At the TASK level, NiPtS2 [I4122] shows a density of states within about 0.4 eV of the Fermi level of 0.359 states/eV per atom.
According to PBEsol, Ag substituting for Pd in Rh7Pd [Fm-3m] (1 in 4) has a substitution energy of 0.9 eV.